VASP (PBE, one k-point) run on Te–Ga pair in 8-µm-thick silicon with a doping concentration of 3×10¹⁴ cm⁻³ finished: first trap level above Ev = 0.836 eV, depth of the last level below the bottom of the conduction band = 0.318 eV, log10 of the current density in the dark = -19.2 A/cm²
PBE plus HSE06's difference at one k-point, with HSE06 band edges run on tellurium impurity in 1.9-µm-thick silicon with a doping concentration of 1×10^16 cm^-3 finished: first trap level above Ev = 0.643 eV, depth of the last level below the bottom of the conduction band = 0.210 eV
VASP (PBE, one k-point) run on S–Ge pair in 8-µm-thick silicon with a doping concentration of 3×10¹⁴ cm⁻³ finished: first trap level above Ev = 0.369 eV, depth of the last level below the bottom of the conduction band = 0.447 eV, log10 of the current density in the dark = -16.4 A/cm²
VASP (PBE, full mesh) run on S–Ga pair in 2 µm thick Si doped to 1.2 × 10¹⁵ cm⁻³ finished: first trap level above Ev = 0.791 eV, depth of the last level below the bottom of the conduction band = 0.363 eV, log10 of the current density in the dark = -18.3 A/cm²
VASP (PBE, one k-point) run on Te–Al in 4 µm of silicon, doped to 1e16 cm⁻³ finished: first trap level above Ev = 0.834 eV, depth of the last level below the bottom of the conduction band = 0.321 eV, log10 of the current density in the dark = -20.0 A/cm²